silica (SiO2) (#14), (100) biaxial strain, ε_∥ = -2.25%, ε_⊥ = 0 by PET-OMAD-S (machine-learned potential) → ΔE vs. the undeformed cell 1.993 meV per atom, mean in-plane stress σ_∥ (positive = tensile) -0.937 GPa
YScN2 (C2), -2% biaxial strain in the (010) plane by DFT (r2SCAN) → ΔE vs. the undeformed cell 14.68 meV per atom, mean in-plane stress σ_∥ (positive = tensile) -8.970 GPa
AlAsIn4P4 (#160), +2% isotropic strain within the (11-20) plane by PET-OMAD-S+D3(BJ) (machine-learned potential) → ΔE vs. the undeformed cell 7.885 meV per atom, mean in-plane stress σ_∥ (positive = tensile) 2.554 GPa
NbO5Ta (#6), (001) biaxial strain, ε_∥ = +2.4%, ε_⊥ = 0 by DFT (PBEsol) → ΔE vs. the undeformed cell 24.86 meV per atom, mean in-plane stress σ_∥ (positive = tensile) 11.98 GPa
CCr2PtW (#123), +1% isotropic strain within the (001) plane by SevenNet-l3i5 (machine-learned potential) → ΔE vs. the undeformed cell 3.793 meV per atom, mean in-plane stress σ_∥ (positive = tensile) 4.762 GPa
Mo2SeTe7W2 (#8), (100) biaxial strain, ε_∥ = +2%, ε_⊥ = 0 by rev-vdW-DF2 → ΔE vs. the undeformed cell 9.465 meV per atom, mean in-plane stress σ_∥ (positive = tensile) 3.019 GPa
Ge2Si3Sn2 (#160), +0.8% isotropic strain within the (0001) plane by DFT (PBEsol) → ΔE vs. the undeformed cell 1.189 meV per atom, mean in-plane stress σ_∥ (positive = tensile) 1.070 GPa
indium fluoride (InF3) (#167), -1.5% isotropic strain within the (0001) plane by PET-OMat-S (machine-learned potential) → ΔE vs. the undeformed cell 0.419 meV per atom, mean in-plane stress σ_∥ (positive = tensile) -0.284 GPa
AlRh7 (#225), (001) biaxial strain, ε_∥ = -2.25%, ε_⊥ = 0 by PET-MAD-S 1.6 (machine-learned potential) → ΔE vs. the undeformed cell 24.80 meV per atom, mean in-plane stress σ_∥ (positive = tensile) -13.74 GPa
Au3Co2Cu5Fe2 (#8), (001) biaxial strain, ε_∥ = -1.5%, ε_⊥ = 0 by EAM (force field) → ΔE vs. the undeformed cell 4.593 meV per atom, mean in-plane stress σ_∥ (positive = tensile) -3.840 GPa
Al2N5Sc2Y (#12), +0.5% isotropic strain within the (001) plane by PET-OMat-S (machine-learned potential) → ΔE vs. the undeformed cell 0.739 meV per atom, mean in-plane stress σ_∥ (positive = tensile) 2.140 GPa
Cu3Au-type Pt3V, +2% isotropic strain within the (001) plane by CHGNet 0.3.0 (machine-learned potential) → ΔE vs. the undeformed cell 3.970 meV per atom, mean in-plane stress σ_∥ (positive = tensile) 2.026 GPa
Hf2ZrVMn2Si4 (Cm), +1.6% uniaxial strain along [010] by DFT (PBEsol) → ΔE vs. the undeformed cell 1.838 meV per atom, σ_uniaxial (tensile > 0) 2.450 GPa
hexagonal delafossite CuO2Sc, sheared by +3% between the [11-20] and [1-100] axes by DFT (r2SCAN) → ΔE vs. the undeformed cell 2.744 meV per atom, σ_shear 2.262 GPa
Fe4CoNi3 (P4mm), +2% biaxial strain in the (100) plane by MACE-MPA-0 (machine-learned potential) → ΔE vs. the undeformed cell 10.48 meV per atom, mean in-plane stress σ_∥ (positive = tensile) 7.152 GPa
Cd2Hg2Se5Zn (#119), -1% uniaxial deformation along [001] by DFT (PBEsol) → ΔE vs. the undeformed cell 0.248 meV per atom, σ_uniaxial (tensile > 0) -0.266 GPa